Simulation summary

## magnesium oxide (MgO), carbon substitutional on oxygen, charge +2, spin 1, about C2v symmetry, nucleus: Mg with 6 O at 2.02 to 2.38 Å, 3.18 Å from the atom with the most spin, mean of 2 alike
r2SCAN on HSE06 geometries results
remark: this charge is never the stable one; the isotropic part lacks core polarization
isotropic ²⁵Mg hyperfine coupling a: -0.83 MHz
axial ²⁵Mg hyperfine coupling b (A∥ = a + 2b): -0.21 MHz

## alpha-quartz SiO2 in P3221, Mg on Si's site next to P on Si's site, charge 0, spin 1/2, about C1 symmetry, nucleus: Mg with 4 O at 1.83 to 1.99 Å, part of the defect, 1.99 Å from the atom with the most spin
PBEsol on HSE06 geometries results
remark: HSE06, which gave the structure, may spread the hole too far; the isotropic part lacks core polarization
isotropic ²⁵Mg hyperfine coupling a: 3.41 MHz
axial ²⁵Mg hyperfine coupling b (A∥ = a + 2b): -0.11 MHz